Crystal	Case	Functional	Remark	Result
non-crystalline In-Ga oxide of metal composition In:Ga = 1:5	Ga atom (with a share of the trapped electrons; neighbours O at 1.90, 1.92 and 1.98 Å; nearest metal Ga at 2.54 Å; 2.54 Å from the defect) at interstitial H (charge -1; as a hydroxyl; nearest metals Ga at 2.4 Å, Ga at 2.5 Å, Ga at 2.5 Å, Ga at 2.7 Å and Ga at 2.8 Å)	r²SCAN	such values missed their lab check; a learned potential made the glass; metals trap two of the electrons, and in HSE06 such forms are almost never as stable as charge +1	quadrupole coupling C_Q of ⁷¹Ga 39.4 MHz; field-gradient asymmetry η 0.38
non-crystalline Ga-Zn oxide of metal composition Ga:Zn = 5:1	Ga atom (bonded to 4 O; 3.11 Å from the defect) at interstitial H (charge -1; as a hydroxyl; nearest metals Ga at 2.3 Å, Zn at 2.4 Å, Ga at 2.6 Å, Ga at 3.1 Å and Zn at 3.2 Å)	HSE06 on r2SCAN geometries	such values missed their lab check; a learned potential made the glass; metals trap two of the electrons	quadrupole coupling C_Q of ⁷¹Ga 13.1 MHz
amorphous In-Ga-Zn oxide (In:Ga:Zn = 1:3:2)	Ga atom (bonded to 4 O; 3.41 Å from the defect) at an O vacancy (charge +2; the missing O was bonded to 1 In, 2 Ga and 1 Zn; nearest metals In at 2.1 Å, Zn at 2.3 Å, Ga at 2.4 Å, Ga at 2.4 Å and In at 2.8 Å)	HSE06 on r2SCAN geometries	such values missed their lab check; a learned potential made the glass	quadrupole coupling C_Q of ⁷¹Ga -15.4 MHz
non-crystalline In-Ga oxide of metal composition In:Ga = 1:2	Ga atom (bonded to 4 O; 2.89 Å from the defect) at an O vacancy holding one H (charge -1; as H on metal; the missing O was bonded to 2 In and 1 Ga; nearest metals In at 1.6 Å, Ga at 1.8 Å, In at 2.5 Å, Ga at 3.1 Å and Ga at 3.3 Å)	r²SCAN	such values missed their lab check; a learned potential made the glass; metals trap two of the electrons, and in HSE06 such forms are almost never as stable as charge +1	quadrupole coupling C_Q of ⁷¹Ga -15.2 MHz; field-gradient asymmetry η 0.26
non-crystalline Ga-Zn oxide of metal composition Ga:Zn = 1:2	Ga atom (bonded to 4 O; 2.50 Å from the defect) at interstitial H (charge -1; as H on metal; nearest metals Zn at 1.6 Å, Zn at 1.7 Å, Ga at 2.5 Å, Zn at 2.9 Å and Zn at 2.9 Å)	LAK on r2SCAN geometries	such values missed their lab check; a learned potential made the glass; usually not the lowest form at this charge; includes a lasting rearrangement of the glass	quadrupole coupling C_Q of ⁷¹Ga 11.5 MHz
amorphous 1:4:1 indium-gallium-zinc oxide	Ga atom (bonded to 4 O; 2.92 Å from the defect) at an O vacancy (charge 0; the missing O was bonded to 2 Ga and 1 Zn; nearest metals Zn at 1.3 Å, Ga at 1.5 Å, Ga at 2.9 Å, Ga at 3.2 Å and Ga at 3.3 Å)	r²SCAN	such values missed their lab check; a learned potential made the glass	quadrupole coupling C_Q of ⁷¹Ga -23.0 MHz; field-gradient asymmetry η 0.58
amorphous In-Ga-Zn oxide (In:Ga:Zn = 1:1:2)	Ga atom (bonded to 4 O at 1.81 to 1.88 Å), defect-free, quenched sample 7	r2SCAN with semicore states	such values missed their lab check; a learned potential made the glass	quadrupole coupling C_Q of ⁷¹Ga -8.5 MHz
InGaZnO$_{4}$ in the amorphous state	Ga atom (neighbours O at 1.89, 1.91, 1.94 and 1.99 Å; H at 1.67 Å; nearest metal Ga at 2.88 Å; 1.67 Å from the defect) at interstitial H (charge -1; as H on metal; nearest metals Ga at 1.7 Å, Zn at 1.7 Å, Zn at 2.7 Å, Ga at 3.3 Å and Ga at 3.3 Å)	HSE06 on r2SCAN geometries	such values missed their lab check; a learned potential made the glass; usually not the lowest form at this charge; includes a lasting rearrangement of the glass	quadrupole coupling C_Q of ⁷¹Ga 18.1 MHz; field-gradient asymmetry η 0.35
Ga$_{2}$O$_{3}$ in the amorphous state	Ga atom (bonded to 5 O; to 4 O without the defect; 2.48 Å from the defect) at interstitial H (charge +1; as a hydroxyl; nearest metals Ga at 2.4 Å, Ga at 2.5 Å, Ga at 2.8 Å, Ga at 3.0 Å and Ga at 3.1 Å)	HSE06 on r2SCAN geometries	such values missed their lab check; a learned potential made the glass; includes a lasting rearrangement of the glass	quadrupole coupling C_Q of ⁷¹Ga -28.2 MHz
amorphous Ga-Zn oxide (Ga:Zn = 2:1)	Ga atom (bonded to 4 O; 2.55 Å from the defect) at interstitial H (charge +1; as a hydroxyl; nearest metals Ga at 2.3 Å, Zn at 2.4 Å, Ga at 2.5 Å, Ga at 2.5 Å and Zn at 2.6 Å)	r²SCAN	such values missed their lab check; a learned potential made the glass	quadrupole coupling C_Q of ⁷¹Ga 12.7 MHz; field-gradient asymmetry η 0.70
amorphous In-Ga-Zn oxide (In:Ga:Zn = 1:2:1)	Ga atom (bonded to 4 O at 1.83 to 1.89 Å), defect-free, quenched sample 7	LAK on r2SCAN geometries	such values missed their lab check; a learned potential made the glass	quadrupole coupling C_Q of ⁷¹Ga 9.1 MHz
non-crystalline Ga-Zn oxide of metal composition Ga:Zn = 1:1	Ga atom (bonded to 4 O; 3.97 Å from the defect) at an O vacancy holding one H (charge +1; as H on metal; the missing O was bonded to 2 Ga and 1 Zn; nearest metals Zn at 1.9 Å, Ga at 2.0 Å, Ga at 3.1 Å, Zn at 3.3 Å and Zn at 3.5 Å)	HSE06 on r2SCAN geometries	such values missed their lab check; a learned potential made the glass	quadrupole coupling C_Q of ⁷¹Ga -16.7 MHz
amorphous In-Ga-Zn oxide (In:Ga:Zn = 2:3:1)	Ga atom (bonded to 4 O; 3.11 Å from the defect) at interstitial H (charge -1; as H on metal; nearest metals In at 1.7 Å, In at 3.0 Å, Ga at 3.1 Å, Ga at 3.3 Å and Ga at 3.6 Å)	r²SCAN	such values missed their lab check; a learned potential made the glass; usually not the lowest form at this charge	quadrupole coupling C_Q of ⁷¹Ga 14.3 MHz; field-gradient asymmetry η 0.81
non-crystalline In-Ga oxide of metal composition In:Ga = 2:1	Ga atom (bonded to 5 O; 2.54 Å from the defect) at an O vacancy with one H 2.8 Å away (charge -1; as H on metal; the missing O was bonded to 2 In and 2 Ga; the metals nearest to the vacant site are In at 1.8 Å, Ga at 1.9 Å, In at 2.2 Å, Ga at 2.5 Å and Ga at 3.6 Å)	HSE06 on r2SCAN geometries	such values missed their lab check; a learned potential made the glass; metals trap two of the electrons, and in HSE06 such forms are almost never as stable as charge +1; includes a lasting rearrangement of the glass	quadrupole coupling C_Q of ⁷¹Ga 20.7 MHz
amorphous 3:2:1 indium-gallium-zinc oxide	Ga atom (bonded to 5 O; to 4 O without the defect; 2.32 Å from the defect) at an O vacancy with one H 6.8 Å away (charge +1; as H on metal; the missing O was bonded to 2 In, 1 Ga and 1 Zn; the metals nearest to the vacant site are Zn at 1.9 Å, In at 1.9 Å, Ga at 2.3 Å, In at 2.5 Å and In at 3.4 Å)	LAK on r2SCAN geometries	such values missed their lab check; a learned potential made the glass; includes a lasting rearrangement of the glass	quadrupole coupling C_Q of ⁷¹Ga -24.5 MHz